DFT results

Compound & Symmetry & Method & Result \\
\hline
MnCmSe₃ & Cmcm, orthorhombic & HSE06 & calculated band gap 0.00 eV \\
Rb₄NaCe₃O₈ & R-3m, rhombohedral & r2SCAN+U & mean Bader charge (Rb) 0.81 e; mean Bader charge (Na) 0.87 e; mean Bader charge (Ce) 2.23 e; mean Bader charge (O) -1.35 e \\
Li₆NBrCl₂ & C2/m, monoclinic & r²SCAN & formation energy -1.34 eV per atom \\
Bi₂ScO₆ & P321, trigonal & r²SCAN & states at Fermi level with spin-orbit coupling 0.22 per eV per atom \\
PbCoPuO6 & P-31c & r2SCAN+U & volume 13.9 Å³ per atom \\
MgSn₂F₆ & P2₁/c, monoclinic & r2SCAN shifted to the HSE06 gap & refractive index at 589 nm (along b) 1.61; refractive index at 589 nm (at 13° from c) 1.63; refractive index at 589 nm (at 47° from a) 1.63 \\
MnCuP & Pnma, orthorhombic & r²SCAN & mean Bader charge (Mn) 0.97 e; mean Bader charge (Cu) 0.17 e; mean Bader charge (P) -1.14 e \\
RbLi₃Se₂ & C2/m, monoclinic & r²SCAN & electron mass (at 17° from c) 0.28 m_e; electron mass (at 17° from the normal to the bc plane) 0.34 m_e; electron mass (along b) 0.36 m_e \\
SrFeRhSi2 & I-4m2 & r²SCAN & volume 17.7 Å³ per atom \\
Ag₃IrO₄ & P4₁22, tetragonal & r²SCAN & electron effective mass 3.50 electron masses \\
HfZrRhIr & F-43m, cubic & r²SCAN & electrons per atom (filled shells, Hf 5d) 2.9; band centre from the Fermi level (filled shells, Hf 5d) -3.46 eV; electrons per atom (filled shells, Zr 4d) 2.9; band centre from the Fermi level (filled shells, Zr 4d) -3.40 eV; electrons per atom (filled shells, Rh 4d) 8.4; band centre from the Fermi level (filled shells, Rh 4d) -3.20 eV \\
La2Ag5Zn5 & Pmmm & r²SCAN & plasma frequency 4.52 eV; rms Fermi velocity 5.53 ×10⁵ m/s; resistivity times mean free path 14.4 ×10⁻¹⁶ Ω m²; lowest plasma frequency 4.23 eV; highest plasma frequency 4.97 eV; resistivity times mean free path along best axis 12.7 ×10⁻¹⁶ Ω m² \\
alpha-VIr & Cmmm, orthorhombic & r²SCAN & states at the Fermi level 0.40 per eV per atom \\
CrGeOS & Amm2, orthorhombic & r2SCAN+rVV10 & plasma frequency 2.74 eV; rms Fermi velocity 2.84 ×10⁵ m/s; resistivity times mean free path 22.0 ×10⁻¹⁶ Ω m²; lowest plasma frequency 1.25 eV; highest plasma frequency 4.25 eV; resistivity times mean free path along best axis 11.2 ×10⁻¹⁶ Ω m² \\
Ra2ScO3Cl & P4/nmm & r²SCAN & hole mass (in the ab plane) 1.9 m_e \\
CaGeF & R-3m, rhombohedral & r²SCAN & distance to the next valence band 0.00 eV \\
ScPd₆Al₅ & Cmmm, orthorhombic & r²SCAN & resistivity times mean free path along worst axis 13.1 ×10⁻¹⁶ Ω m² \\
SbOF & P21/c & r2SCAN+rVV10 & hole density of states mass 3.4 m_e; effective density of valence states at 300 K 1.6e+20 per cm³; distance to the next valence band 0.16 eV \\
Ca₃(BO₃)₂ & P-1, triclinic & r2SCAN shifted to the HSE06 gap & refractive index at long wavelengths 1.71; electronic permittivity 2.93; refractive index at 589 nm 1.73; birefringence at long wavelengths 0.063; birefringence at 589 nm 0.065; Abbe number 60 \\
Ti₄Co₅Ga & P4/mmm, tetragonal & r²SCAN & volume 13.0 Å³ per atom \\
VRh₂Pt₄ & C2/m, monoclinic & r²SCAN & mean Bader basin volume (V) 9.0 Å³; mean Bader basin volume (Rh) 14.2 Å³; mean Bader basin volume (Pt) 16.0 Å³ \\
RhSnSbO₆ & P4₂nm, tetragonal & HSE06 & calculated least direct gap 2.80 eV; calculated band gap with spin-orbit coupling 2.65 eV; calculated least direct gap with spin-orbit coupling 2.76 eV \\
KCeBr₅ & C2/c, monoclinic & r2SCAN+rVV10 shifted to the HSE06 gap & refractive index at 589 nm (at 8° from c) 2.09; refractive index at 589 nm (along b) 2.26; refractive index at 589 nm (nearly perpendicular to the bc plane) 2.31 \\
MgCuAg2 & I-4m2 & r²SCAN & states at the Fermi level 0.28 per eV per atom \\